DFT results

crystal & system & theory & remark & result \\
\hline
the gas-phase reaction Hf(NEt2)4 + H2O → Hf(NEt2)3(OH) + HNEt2 & - & transition-state theory on r²SCAN-D4//PBE0-D3(BJ) & not checked against measurements; the reactants first form a complex; the barrier from the reactants' complex may be much higher & log10 of the rate per molecule in s⁻¹ under 100 Pa of the co-reactant (200 °C) 4.9; log10 of the rate per molecule in s⁻¹ under 100 Pa of the co-reactant (300 °C) 4.4; log10 of the rate per molecule in s⁻¹ under 100 Pa of the co-reactant (400 °C) 4.0 \\
pristine InP(110) after adsorption of 6.1 HCl/nm² & A = 1.47 nm² per surface cell & r²SCAN+rVV10 & a rebuilt layer, which a real surface needn't reach & number of broken back bonds in the cell 4 \\